We ran ωB97M-V/SMD//B3LYP-D4 on TS2 of the aqueous In(OH)$_2$(H$_2$O)-AsH$_2$ + H2O reaction assisted by NH$_3$ (In–As cleavage, cluster model of InAs) (3 further explicit waters, etchant at 1 mol/L, a path on which the metal first binds the new group; at this point: 3 H transfers) and found that its In-As Wiberg bond order (bond to the leaving group) is 0.69, its IAO-derived charge of the indium center is 1.37 e and its partial charge on the leaving arsenic from intrinsic atomic orbital analysis is -0.01 e.

We ran PBE0-D3(BJ)//ωB97X-D3(BJ) on the gas-phase dissociative electron attachment e⁻ + MoCl4(OtBu) → MoCl4⁻ + OtBu (remark: not checked against measurements) and found that its thermochemical threshold E$_{th}$(0 K) is -0.30 eV.

When N on O's site in a stack of orthorhombic Hf0.5Zr0.5O2 between W(001) electrodes with 6.0 more O per nm² (1.3 Å from the outermost atomic plane of the electrode at interface 2, coordinated by 1 Hf and 2 W, 7.5×10¹³ cm⁻²) is calculated with PBEsol (remark: one site in one model; not checked against measurements), the formation energy with the electron reservoir at the electrode Fermi level and N$_2$ and O$_2$ molecules as the atomic reservoirs is 2.67 eV.

When antipolar orthorhombic (Pbca) Hf0.5Zr0.5O2 with Al on 6.25% of the cation sites and compensating vacancies on 1.56% of the O sites (clamped to the polar phase's (001) plane at -2% biaxial strain, in its own lowest orientation, one quasi-random Hf15Zr15Al2O63 cell) is calculated with r2SCAN+rVV10 (remark: not checked against measurements), the energy relative to the polar o-phase (Pca2_1) film is -25.9 meV per formula unit.

When the gas-phase ion-pair formation e⁻ + GaMe2(tBu) → GaMe2⁻ + tBu⁺ + e⁻ is calculated with r2SCAN-D4//ωB97X-D3(BJ) (remark: not checked against measurements), the thermochemical threshold E$_{th}$(0 K) is 8.31 eV.

We ran HSE06 ΔSCF on r2SCAN+rVV10 geometries on an I atom (bonded to Si) of intact adsorbed SiI4 on amorphous Al$_2$O$_3$ surface at a coverage of 7.2 OH per nm² (areal coverage of 0.90 per square nanometer) (remark: not checked against measurements; one small patch, and a learned potential made the glass; the surface is metastable, as it has a lower form; at best metastable, as a reacted form is lower) and found that its I 3d5/2 core-electron binding energy shift (ΔCEBE) relative to I bound to Si in an isolated SiI$_4$ molecule is -3.05 eV.

When the reaction O-AlEt2* + H2O + H2O → O-AlEt(OH)* + C2H6 + H2O (co-reactant's ligand exchange; following O-H* + AlEt3 → O-AlEt2* + C2H6; the grafted Al is bonded to one O and one OH of the surface) on hydroxylated α-cristobalite SiO$_2$(101) with 4.9 single silanols per nm² (in-plane supercell area 1.63 nm²) is calculated with ωB97M-V//r2SCAN+rVV10 with a CCSD(T) cluster correction (remark: not checked against measurements), the joint adsorption energy of the two molecules in the pre-reaction state, bound if negative is -1.40 eV, the reaction energy from separated reactants to separated products is -1.91 eV, the reaction energy from separated reactants to adsorbed products, before desorption is -3.08 eV and the energy required to desorb both gaseous products is 1.17 eV.

When an O atom (bonded to 3 In and 1 Zn; 3.49 Å from the defect) at an O vacancy (charge +2; the missing O was bonded to 1 In, 2 Ga and 1 Zn; nearest metals In at 2.2 Å, Ga at 2.2 Å, Ga at 2.4 Å, Zn at 3.1 Å and Ga at 3.2 Å) in amorphous multicomponent oxide with In, Ga and Zn cations in a mole ratio of 4:2:3 is calculated with LAK on r2SCAN geometries (remark: such values missed their lab check; a learned potential made the glass; the structure isn't a minimum in HSE06), the C_Q(¹⁷O) is 2.53 MHz.